Simulation summary

* Mg3Rh2Ga2 in R-3m: r²SCAN avg. Bader charge (Mg) 1.55 e, avg. Bader charge (Rh) -2.10 e, avg. Bader charge (Ga) -0.22 e
* La2Pd6P3 in P-62m: r²SCAN avg. Bader charge (La) 1.65 e, avg. Bader charge (Pd) -0.30 e, avg. Bader charge (P) -0.50 e